According to r2SCAN+rVV10, the band of the O-H stretch of weakly hydrogen-bonded OH bonded to Si (the higher in wavenumber of 2 such; 3 modes per cell) at the reacting site before the step O-H* + SiPh(OMe)3 → O-SiPh(OMe)2* + MeOH on α-cristobalite SiO2(101) surface with 4.9 single silanol groups per nm² (A_cell = 1.6 nm²) (remark: such values missed their lab check in r2SCAN+rVV10) has a harmonic freq. (intensity-weighted avg.) of 3772 cm⁻¹ and a harmonic frequency of the deuterated isotopologue (D replacing H) of 2747 cm⁻¹.